Simulation summary

* amorphous multicomponent oxide with In, Ga and Zn cations in a mole ratio of 1:2:1, O atom (neighbours Ga at 1.84 Å (which has 5 O), Ga at 1.89 Å (5 O), In at 2.13 Å (6 O); 2.68 Å from the defect) at an O vacancy holding two H (charge 0; as two H on metals; the missing O was bonded to 1 Ga and 3 Zn; nearest metals Zn at 1.7 Å, Zn at 1.9 Å, Zn at 1.9 Å, Ga at 2.4 Å and In at 3.5 Å): HSE06 on r²SCAN geometries (remark: such values missed their lab check; a learned potential made the glass; includes a lasting rearrangement of the glass) quadrupole coupling C_Q of ¹⁷O 4.03 MHz, field-gradient asymmetry η 0.81
* unimolecular decomposition of the isolated GeH2(NH2) cation to GeH2 + NH2⁺: ωB97M-V//ωB97X-D3(BJ) (remark: not checked against measurements) dissociation energy at 0 K 6.78 eV
* excess Zn atom in non-crystalline SiO2, charge q = +1, EF − E_VBM = Eg/2, mean of the per-cell minimum-energy sites: r²SCAN (remark: not checked against measurements; a learned potential made the glass) solution energy (against bulk Zn) 2.14 eV, solution energy (against a free Zn atom) 0.67 eV
* bare Cu(111), surface Cu atom (bonded to 9 Cu, and to 2 C of the adsorbate; 0.1 Å above the adsorbate-free surface's top heavy atom) beside intact adsorbed hexafluoroacetylacetone (enol), coverage 1.14 per nm²: r²SCAN+rVV10 shortest bond length Cu-Cu 2.45 Å, longest bond length Cu-Cu 2.76 Å, shortest bond length Cu-C (to the adsorbate) 2.20 Å, longest bond length Cu-C (to the adsorbate) 2.36 Å
* InGaZnO4 (P2/m), Al on Ga's site next to a vacancy of Ga, Ga and Zn ordered in rows, charge -2, spin 1/2, about Cs symmetry, nucleus: Zn with 5 O at 1.99 to 2.08 Å, 2.08 Å from the atom with the most spin, mean of 2 alike: HSE net spin on the atom (in its Voronoi cell) -0.002 electrons, net s spin on the atom (in its PAW sphere) -0.003 electrons, net p spin on the atom (in its PAW sphere) -0.004 electrons, net d spin on the atom (in its PAW sphere) 0.004 electrons
* H2PO4⁻ attack on a Si(OSiH3)2F-OSiH3 cluster representing SiO2 with Si–O bond rupture in aqueous medium, 1 M etchant, 3 more waters treated explicitly, associative channel: LC-ωPBE-D3(BJ)/SMD//B3LYP-D4 (remark: this method missed its lab check; the change with temperature is unreliable) log10 of the Eyring rate per bond in s⁻¹ (80 °C, 1 mol/L of etchant) 5.9, log10 of the Eyring rate per bond in s⁻¹ (160 °C, 1 mol/L of etchant) 5.3
* MeNH2 adsorbed on α-quartz SiO2(0001) with 9.7 geminal silanols per nm², adsorbed as the whole molecule, 0.70 per square nanometre: HSE06-D3//r²SCAN+rVV10 (remark: the same calculation in r2SCAN+rVV10 missed its lab check) adsorption energy (negative if bound) -0.72 eV
* gas-phase dissociation SiH2(OEt)2 → SiH(OEt)2 + H: ωB97M-V//ωB97X-D3(BJ) (remark: not checked against measurements) bond dissociation energy at 0 K 4.07 eV
* Si2H6 adsorbed on Si-terminated NbSi2(10-12) precovered with 5.2 I per nm², 1.53 nm² cell: optB88-vdW//rev-vdW-DF2 (remark: a rough estimate, and no saddle) energy to press the molecule through the layer, relative to the gas 0.27 eV
* wurtzite gallium(III) nitride, As-H pair (As_N–H_i), defect charge of -1: r²SCAN (remark: such values missed their lab check) initial-state N 1s binding-energy shift from the perfect crystal (one atom 2.0 Å from the defect's centre) -0.71 eV, initial-state N 1s binding-energy shift from the perfect crystal (mean over 2 atoms 2.1 Å from the defect's centre) -0.89 eV, initial-state N 1s binding-energy shift from the perfect crystal (one atom 3.7 Å from the defect's centre, the lower in value of 2 sorts there) -0.62 eV, initial-state N 1s binding-energy shift from the perfect crystal (mean over 2 atoms 3.7 Å from the defect's centre, the higher in value of 2 sorts there) -0.47 eV
* tantalum disilicide (TaSi2) (P6_222), Cl-on-Si substitution (Cl_Si): LAK + defect scattering theory (remark: not checked against measurements) residual resistivity in the dilute limit (averaged over directions) 47.6 μΩ cm per at.%
* the aqueous cleavage of the Ge-Si bond of GeH(SiH3)F-SiH3 (a cluster model of SiGe) by OH⁻, 3 further explicit waters, etchant at 1 mol/L, associative path: r²SCAN-D4/SMD//B3LYP-D4 (remark: this method missed its lab check) Gibbs energy of the reactant complex relative to the separated reactants (25 °C) 30.7 kJ/mol, Gibbs energy of the first intermediate relative to the separated reactants (adduct, 25 °C) -8.7 kJ/mol, Gibbs energy of the second intermediate relative to the separated reactants (with the bond broken and a new group on the center, 25 °C) 85.1 kJ/mol, Gibbs energy of the third transition state relative to the separated reactants (H transfer, 25 °C) 82.8 kJ/mol, Gibbs energy of the product complex relative to the separated reactants (25 °C) -24.1 kJ/mol
* Y4C5 (Pbam), DFT-r2SCAN optimised structure, c0 < a0 < b0: r²SCAN + spin-orbit coupling + Boltzmann transport with a constant mean free path (remark: not checked against measurements) transverse orbital magnetoresistance Δρ/ρ (averaged over three axes, with field times mean free path at 100 T nm) 2.1 %, transverse orbital magnetoresistance Δρ/ρ (averaged over three axes, with field times mean free path at 1000 T nm) 40 %, longitudinal orbital magnetoresistance Δρ/ρ (averaged over three axes, with field times mean free path at 100 T nm) 0.55 %, longitudinal orbital magnetoresistance Δρ/ρ (averaged over three axes, with field times mean free path at 1000 T nm) 11 %
* aqueous cleavage of the Si-O bond of Si(OH)-O at a corner of the prism Si6O9, on the edge between its two triangles, whose other corners bear H (a cluster model of SiO2) by HF with H3O⁺, 1 M pre-complexed etchant, +3 explicit H2O, associative route: PBE0-D3(BJ)/SMD//B3LYP-D4 (remark: this method missed its lab check) Gibbs energy of the reactant complex relative to the separated reactants (25 °C) 25.4 kJ/mol, Gibbs energy of the first transition state relative to the separated reactants (Si-F forms and H transfer, 25 °C) 64.5 kJ/mol, Gibbs energy of the intermediate relative to the separated reactants (adduct, 25 °C) 53.9 kJ/mol, Gibbs energy of the second transition state relative to the separated reactants (Si-O breaks and H transfer, 25 °C) 71.4 kJ/mol, Gibbs energy of the product complex relative to the separated reactants (25 °C) 16.0 kJ/mol
* monoclinic HfO2 (P21/c), Au on Hf's site, net spin 0 μB at charge -3 and 1 μB at charge -4: r²SCAN (remark: it has rearranged away from the named sites; one charge is never the lowest (negative U); such energies were too low in their lab check) vertical photoionization energy (electron release from charge -4) 1.90 eV
* amorphous multicomponent oxide with In, Ga and Zn cations in a mole ratio of 1:3:2, O atom (bonded to 1 In, 1 Ga and 2 Zn; 2.54 Å from the defect) at an O vacancy holding one H (charge -1; as H on metal; the missing O was bonded to 1 Ga and 3 Zn; nearest metals Ga at 1.6 Å, Zn at 1.6 Å, Ga at 2.0 Å, Ga at 3.2 Å and Ga at 3.3 Å): HSE06 on r²SCAN geometries (remark: such values missed their lab check; a learned potential made the glass; it may ionize in a larger cell; metals trap two of the electrons, and in HSE06 such forms are almost never as stable as charge +1; the sign means little, as η is near 1) quadrupole coupling C_Q of ¹⁷O -3.39 MHz
* O-site N with added H close to the a-HfO2/a-InGa3Zn2O8 interface, at a depth of 6.4 Å in amorphous InGa3Zn2O8 from interface 1: HSE (remark: one site in one model; includes a wider rearrangement of the stack; its depth differs with its charge; not checked against measurements) binding energy (positive if bound) relative to a free H atom (Fermi level at the VBM of amorphous InGa3Zn2O8) 5.59 eV
* gas-phase reaction PCl2(hmds) → PCl2 + hmds, hmds: bis(trimethylsilyl)amido: ωB97M-V//PBE0-D3(BJ) (remark: not checked against measurements) bond dissociation enthalpy at 298 K 363.7 kJ/mol, Gibbs energy of reaction at 298 K and 1 bar 298 kJ/mol, Gibbs energy of reaction at 500 K and 1 bar 253 kJ/mol, Gibbs energy of reaction at 700 K and 1 bar 209 kJ/mol
* dimerized Si(100) (2×1) with a monolayer of Cl, one on each dimer atom, O atom (in O4Ru; bonded to Ru, and to 2 Si of the surface; O-Ru 2.26 Å, O-surface Si 1.65 to 1.72 Å; one of 2 alike) of reacted RuO4 (split into Ru (on Si) and 4 × O (on Si)), θ = 0.85 nm⁻²: r²SCAN ΔSCF on r²SCAN+rVV10 geometries (remark: not checked against measurements; other products may be lower; less sure, as electrons probably drifted into a level that the hole pulls down) core-level O 1s binding-energy shift (relative to O bonded to Ru in gaseous RuO4) -1.94 eV, final-state (screening) part of the O 1s shift (relative to O bonded to Ru in gaseous RuO4) -1.44 eV
* single Mo atom on freestanding monolayer 1H-MoS2 with an O_S substitutional defect in the upper face: r²SCAN+rVV10 (remark: not checked against measurements; a trap on the path costs more to leave; from below, a trap on the path costs more to leave; assumes that the spin changes freely) barrier to pass through the sheet from where it lands (from above) 2.26 eV, barrier to pass through the sheet from where it lands (from below) 2.15 eV
* amorphous multicomponent oxide with In, Ga and Zn cations in a mole ratio of 2:1:2, O vacancy holding one H (charge 0; as H on metal; the missing O was bonded to 2 In and 2 Zn; nearest metals Zn at 1.9 Å, In at 2.1 Å, In at 2.3 Å, Zn at 2.4 Å and Ga at 2.7 Å): r²SCAN (remark: not checked against measurements; a learned potential made the glass; it may ionize in a larger cell; this form is never the stable one in HSE06) standard deviation of the whole ESR pattern from In, Ga and H hyperfine splittings 97.1 mT, standard deviation of the whole ESR pattern from In, Ga and H hyperfine splittings (without the nucleus that adds most) 15.4 mT, participation ratio of the spin (as a share of a cell of about 160 atoms) 0.042
* the reaction CCHCHCHC* → CHCHCHC* + C* on Si-terminated C49-TiSi2(021) (axes a < c < b): harmonic transition-state theory on RPBE//rev-vdW-DF2 log10 of the forward rate constant in s⁻¹ (200 °C) 2.2, log10 of the forward rate constant in s⁻¹ (300 °C) 4.1, log10 of the forward rate constant in s⁻¹ (400 °C) 5.4, log10 of the backward rate constant in s⁻¹ (300 °C, per site at unit coverages) 5.0
* MgZn2-type LuOs2: RPBE (remark: not checked against measurements) Fermi surface area summed over both spins 28.4 Å⁻², mean Fermi velocity 3.30 ×10⁵ m/s, density of states at the Fermi level 1.09 states/(eV atom)
* gaseous CF2ClBr, name: bromochlorodifluoromethane: ωB97X-D3(BJ) Hirshfeld charge on the C atom 0.15 e, Hirshfeld charge on each F atom -0.07 e, Hirshfeld charge on the Cl atom -0.01 e, Hirshfeld charge on the Br atom 0.00 e